With DFT-r2SCAN, we obtain for the (001) Ni<sub>8</sub>PtCo<sub>2</sub> surface (space group C2/m) (slab thickness = 16.1 Å) a workfunction of 4.27 eV.
With DFT-HSE06, we obtain for the (10-10) Sc<sub>3</sub>O surface (space group R-3c) (slab thickness = 4.8 Å) a workfunction of 2.97 eV.
With DFT-HSE06, we obtain for the (311) L12 Rh<sub>3</sub>Nb surface (slab thickness = 7.0 Å) a workfunction of 4.23 eV.
Calculations on the (101) Nb<sub>3</sub>B<sub>2</sub> surface (space group P4/mbm) (slab thickness = 7.2 Å) with BEEF-vdW yield a workfunction of 3.95 eV. Experimentally, Nb3B2 (P4/mbm) has a work function of 3.35 eV (extrapolated to 0 K from linear high-temperature dependence).
With rVV10, we obtain for the (110) AlZnAgSc surface (space group F-43m) (slab thickness = 9.1 Å) a workfunction of 4.36 eV.
With optB88-vdW, we obtain for the (001) MoZrSi surface (space group Pnma) (slab thickness = 4.1 Å) a workfunction of 4.42 eV.
Calculations on a (100)-cut slab of TiWTa<sub>2</sub>C<sub>4</sub> (~9 Å thick, outermost Ti replaced by Zr) with DFT-PBEsol yield a workfunction of 3.50 eV.
Calculations on the (10-11) Au<sub>2</sub>Pd surface (space group R-3m) (slab thickness = 3.7 Å) with DFT-PBEsol yield a workfunction of 5.20 eV.
Calculations on Bi substituting for Se (BiSe) (next to 1 Sn and 2 Ta) in a sheet of SnTaSSe<sub>3</sub> (8.33% Bi-doped) with DFT-PBEsol (remark: doubtful) yield a workfunction of 5.22 eV.
Calculations on a (100)-cut slab of FeMnYGe<sub>2</sub> (~8 Å thick, outermost Mn replaced by Re) with DFT-PBEsol yield a workfunction of 4.34 eV.
Calculations on the (110) Cr<sub>3</sub>C<sub>2</sub> surface (space group Cmcm) (slab thickness = 5.3 Å) with DFT-r2SCAN yield a workfunction of 4.33 eV.
With DFT-HSE06, we obtain for the (110) Al<sub>4</sub>Pd<sub>5</sub>Mg surface (space group P4/mmm) (slab thickness = 6.4 Å) a workfunction of 4.63 eV.
With r²SCAN+SOC, we obtain for the (110) surface of NbRhAu (space group I4mm) (7.1 Å film) a workfunction of 4.80 eV.
With DFT-HSE06, we obtain for a (110)-cut slab of Mn<sub>3</sub>MoTi<sub>2</sub> (~8 Å thick, outermost Mn replaced by Re) a workfunction of 4.99 eV.
Calculations on the (100) surface of La5SiTe4 (space group I4/m) (10.0 Å film) with DFT-r2SCAN yield a workfunction of 2.70 eV.
With BLYP, we obtain for a (100)-cut slab of Ni<sub>2</sub>PdCoFe<sub>2</sub> (thickness t ≈ 11 Å (ordered-cell indices)) a workfunction of 3.69 eV.